Computed values

r²SCAN+rVV10 run on a-Zr0.5Bi0.25Ti0.25Ox (remark: a learned potential made the glass) finished: gravimetric density = 6.158 g/cc, E-modulus = 109 GPa, mean number of nearest neighbours around a cation = 6.08, mean bond length = 2.133 angstrom, formation energy E_f = -3.07 eV/atom
r²SCAN+D3 run on a-S0.672As0.18Se0.148 (remark: a learned potential made the glass) finished: energy of formation = 0.0274 eV/atom
r²SCAN+rVV10 run on a-Ga0.3Ge0.26Zn0.24W0.2Ox (remark: a learned potential made the glass) finished: gravimetric density = 5.143 g/cc, E-modulus = 61.1 GPa, mean number of nearest neighbours around a cation = 4.55, mean bond length = 1.870 angstrom, formation energy E_f = -1.91 eV/atom
r2SCAN run on amorphous silicon-nitrogen-oxygen-hydrogen (30 at.% Si, 20 at.% N, 10 at.% O and 40 at.% H, density 2.102 g/cm³) (remark: a learned potential made the glass) finished: ε(0) = 5.22
r2SCAN run on amorphous Si56La36Ti8 oxide (remark: a learned potential made the glass) finished: ε(0) = 12.2
r2SCAN run on Ti0.64Y0.36 metallic glass (remark: a learned potential made the glass) finished: gravimetric density = 4.561 g/cc, mean coordination number = 11.8, mean bond length = 3.142 angstrom, formation energy E_f = 0.209 eV/atom
r2SCAN run on a-Hf0.52La0.25Nb0.23Ox (remark: a learned potential made the glass) finished: ε(0) = 22.0
r²SCAN with HSE06's shift run on amorphous arsenic-antimony-tellurium (50 at.% As, 10 at.% Sb and 40 at.% Te) (remark: a learned potential made the glass) finished: refractive index at a wavelength of 1550 nm = 4.621